How well do first-principles methods describe dittmarite-type NH4NiPO4·H2O?

### Density
| source | value | notes |
|---|---|---|
| r²SCAN+U+rVV10 | 2.77 g/cm³ | calculated |
| measured | 2.7 g/cm³ | orthorhombic |